First-principles data

- monoclinic Hg6S5Te (C2, #5), arsenic substitutional on sulfur (site 3 of 3), substitution level 1/15: r²SCAN+D3(BJ) (remark: doubtful: two programs disagree under rev-vdW-DF2) theoretical widest gap in the density of states around EF 0.974 eV, theoretical energy separation between the highest filled and lowest empty states 0.000 eV
- cubic Ba2PoMnO6(1 1 0) slab (Fm-3m, #225), 5.8 Å thin film: vdW-DF-C09 (remark: not the ground state) electron affinity χ 3.02 eV
- cubic B4As3P (P-43m, #215): DFT (r2SCAN) Vickers hardness (empirical model) 21.93 GPa, longitudinal sound velocity vl (polycrystalline) 8.527 km/s, vt (polycrystal) 5.550 km/s, Debye temperature from elastic constants 767.4 K
- Ta4Nb5 (I4/mmm), (100) surface, 4.9 Å film: DFT (r2SCAN) γ_surf 2.53 J m⁻²
- chalcopyrite silver gallium sulfide: SOGGA11 theoretical widest gap in the density of states around EF 1.178 eV, theoretical energy separation between the highest filled and lowest empty states 1.178 eV; vs expt.: band gap = 2.6 eV (chalcopyrite, direct, approximate)
- IrNi3Se8, neutral Ir-on-Ni antisite in a sheet, 36-atom cell: DFT (PBEsol) density of states within about 0.4 eV of the Fermi energy 0.516 states/eV per atom
- PtSSe, antimony substitutional on selenium (site 2 of 3) in a sheet, substitution level 1/9: r²SCAN+D3(BJ) (remark: doubtful: it includes the strain energy of another functional's geometry) substitution energy 1.12 eV
- tetragonal PtRhYSi2 (P4/nmm, #129), neutral platinum antisite on the yttrium site, 40-atom cell, chemical potentials of the pure elements: PET-OMat-S (machine-learned potential) defect formation energy 3.60 eV
- orthorhombic Rh2HgPdO6 (Cmmm, #65), arsenic substitutional on oxygen (2-fold site), substitution level 1/18: DFT (PBEsol) substitution energy 2.52 eV
- PdSiS3 (C2/m): PBEsol+DMFT largest persistent d-electron local moment in the paramagnet 0.004 μB, instantaneous d-shell moment (maximum over sites) 0.795 μB
- tetragonal ZnAu2Ca2(1 0 0) slab (P4/mbm, #127), 11.0 Å thin film: PET-MAD-S 1.6 (machine-learned potential) γ_surf 0.84 J m⁻²
- orthorhombic ZnAg2Sr5 (Fmmm, #69), potassium substitutional on strontium (9-fold site), substitution level 1/20: hybrid DFT (HSE06) density of states within about 0.4 eV of the Fermi energy 0.629 states/eV per atom
- trigonal VHf2N3 (P-3m1, #164): r²SCAN-L (remark: doubtful: it includes the strain energy of another functional's geometry) ΔHf -1.60 eV/atom
- anticotunnite magnesium silicide, tin substitutional on magnesium (12-fold site), substitution level 1/16: DFT (PBEsol) substitution energy 0.62 eV
- hexagonal Pd2BaGe (P63/mmc, #194), neutral palladium antisite on the germanium site, 32-atom cell, chemical potentials of the pure elements: DFT (r2SCAN) defect formation energy 0.83 eV
- La2BiO2 (I4/mmm), Ag substituting for Bi, 1 in 5: HSE12s density of states within about 0.4 eV of the Fermi energy 0.179 states/eV per atom
- tetragonal GaZn2V (P4/mmm, #123): DFT (PBEsol) elastic tensor component C33 235.4 GPa, elastic tensor component C44 94.15 GPa, Poisson's ratio (Voigt–Reuss–Hill average) 0.241, longitudinal sound velocity vl (polycrystalline) 5.700 km/s, vt (polycrystal) 3.328 km/s, Debye temperature from elastic constants 461.7 K
- TaWSe4 (Pmma), neutral W-on-Se antisite (next to 2 Ta and 1 W), 24-atom cell: r²SCAN+rVV10 average displacement of first-nearest-neighbor atoms away from the defect site -0.100 Å, maximum change in position of a host atom 0.132 Å
- Cu2CdGeTe4 (C2): DFT (r2SCAN) atomic volume 28.6 Å3/atom
- Ga4Al2AsSb5 (C2), (100) surface, 19.2 Å film: hybrid DFT (HSE06) theoretical E_gap 1.08 eV
- Ca2BiF (P21/c), (110) surface, 10.6 Å film: BEEF-vdW (remark: doubtful: it includes the strain energy of another functional's geometry) γ_surf 0.60 J m⁻²
- trigonal Ga3InMgBa (P3m1, #156): MACE-MPA-0 (machine-learned potential) vt (polycrystal) 1.551 km/s, Debye temperature from elastic constants 176.6 K
- rhombohedral Al3In2P4Sb(11-20) slab (R3m, #160), 8.2 Å thin film: DFT-LDA electron affinity χ 4.15 eV
- cubic InPdRhY (F-43m, #216): r²SCAN+D3(BJ)-ATM+SOC atomic volume 18.4 Å3/atom
- tetragonal CZTS (Cu2ZnSnS4) (I-42m, #121), calcium substitutional on tin, substitution level 1/4: DFT-LDA theoretical energy separation between the highest filled and lowest empty states 0.000 eV
- cubic Co2W (Fd-3m, #227): hybrid DFT (HSE06) theoretical E_gap 0.00 eV
- hexagonal Al2CuPtTi2(11-20) slab (P-6m2, #187), 4.3 Å thin film: DFT (PBEsol) work function 4.74 eV
- orthorhombic Pd2GdSiGe (Cmcm, #63): DFT (r2SCAN) bulk modulus K 128 GPa
- orthorhombic In5Hf6Sb(0 1 0) slab (Cmmm, #65), 13.2 Å thin film: hybrid DFT (HSE06) (remark: doubtful: it includes the strain energy of another functional's geometry) γ_surf 1.32 J m⁻²
- triclinic CrW3B4 (P1, #1), gallium substitutional on boron (site 4 of 4), substitution level 1/16: DFT (r2SCAN) substitution energy 2.60 eV
- monoclinic Al4Cu2Ti3(0 1 0) slab (C2/m, #12), 8.5 Å thin film: hybrid DFT (HSE06) (remark: doubtful: it includes the strain energy of another functional's geometry) γ_surf 1.81 J m⁻²
- trigonal TiCuNaF6 (P312, #149): PBE0 theoretical E_gap 3.44 eV